Q: What does optB88-vdW give for a freestanding sheet of trigonal Sb2Te3 (P-3m1, No. 164) (3L)?
A: The electron affinity is 4.63 eV.

Q: What does r²SCAN+SOC give for rhombohedral Mg4Au2Sn(0001) (R-3m, No. 166) (7.7 Å slab)?
A: The density of states within about 0.2 eV of the Fermi level is 0.269 states/eV per atom.

Task: estimate the rev-vdW-DF2 result for the (101) surface of BaRh2B2 (I4/mmm) (11.0 Å film).
Answer: density of states within about 0.2 eV of the Fermi level 0.464 states/eV per atom

Q: What does r2SCAN meta-GGA give for a neutral Nb vacancy (V_Nb) in cubic NbSi (P2_13, No. 198) (32 atoms per supercell)?
A: The mean outward shift of the defect site's first shell of neighbours is -0.017 Å and the largest shift of a host atom is 0.327 Å.